| Crystal | Symmetry | System | Theory | Single-atom (Einstein) wavenumber (stiffest axis, with all other atoms held) [cm-1] | Single-atom (Einstein) wavenumber (middle axis, with all other atoms held) [cm-1] | Single-atom (Einstein) wavenumber (softest axis, with all other atoms held) [cm-1] |
|---|---|---|---|---|---|---|
| cubic Sc2O3 | Ia-3 | Al on Sc's site next to N on O's site, charge 0, C1 symmetry, atom: the defect's Al, with 5 O and 1 N as neighbours | DFT (r2SCAN) | 431 | 347 | 309 |